Calculated properties

crystal  space group  case  functional  remark  DOS near EF (about ±0.4 eV) [states/eV per atom]
Ti3Ta2C5  R-3m  Ge replacing C (GeC) (next to 6 Ti), 1 of 20 replaced  GGA-PBEsol  -  0.293
Os2U  P63/mmc  -  r²SCAN  -  1.580
Ir3Sc3Ge2Si  P31m  Pd replacing Ir (PdIr), 1 of 9 replaced  optB86b-vdW  -  0.395
WTaSi4  C2/m  neutral Si-site vacancy (VSi) (next to 5 Si, 2 Ta and 3 W), 36 atoms/cell  HISS  -  0.243
NbZr6C7  R-3m  neutral Zr-site vacancy (VZr) (site 2 of 3), 42 atoms/cell  HSE12  doubtful: the cell's symmetry or starting geometry may have kept it from a lower structure  0.146
Zr3InC  Pm-3m  Nb substituting for Zr, 8.33% Nb  GGA-PBEsol  doubtful: the cells may differ in a second way, such as a distortion that only some of them made, so their differences needn't come from the stated change  0.556
Ca3AuAl3Ge2  P31m  neutral Al-on-Ca antisite, 27-atom cell  v2-sregTM  -  0.255
β1-Cu3Al  Fm-3m  Ru substituting for Al, 1 in 8  GGA-PBEsol  -  0.349